Simulation summary

a BaPd(010) contact to ruthenium monosilicide (110) was studied in r2SCAN+rVV10 with HSE06 band edges (remark: this method failed a lab check: a barrier's change between two metals on one substrate), where its electron barrier equals 0.448 eV and its hole barrier equals 0.249 eV.

a film of zinc metatitanate (0001) on tetragonal germanium dioxide (101) was studied in r2SCAN+rVV10 with HSE06 band edges, where its valence offset (film less substrate) equals 1.79 eV and its conduction offset (film less substrate) equals 2.81 eV.

Within r2SCAN+rVV10, P-3m1 SnS2(0001) on F-43m GaN(110), fit 2 is found to have a work of separation of 0.418 J/m², a shortest distance across of 2.72 Å and an interface dipole of -0.390 eV.

Within r2SCAN+rVV10 with HSE06 band edges, a film of YNiSb(110) on gallium phosphide (110) is found to have a valence offset (film less substrate) of 0.822 eV and a conduction offset (film less substrate) of -0.990 eV.

Fd-3m La2Sn2O7(100) on Fm-3m CaO(100) was studied in r2SCAN+rVV10 with HSE06 band edges, where its valence offset (film less substrate) equals -0.702 eV and its conduction offset (film less substrate) equals -1.57 eV.

Within r2SCAN+rVV10, copper(110) covered by platinum silicide (100), fit 4 is found to have a work of separation of 3.29 J/m², a shortest distance across of 2.28 Å and a contact potential of 0.604 eV.

Within r2SCAN+rVV10 with HSE06 band edges, monolayer BiOCl on VSe2 (remark: this method failed a lab check: a barrier's change between two contacts, against spectra) is found to have a hole barrier of 3.00 eV.

a film of lithium hydride (100) on tungsten diselenide (0001) was studied in r2SCAN+rVV10 with HSE06 band edges, where its valence offset (film less substrate) equals -0.213 eV and its conduction offset (film less substrate) equals 2.34 eV.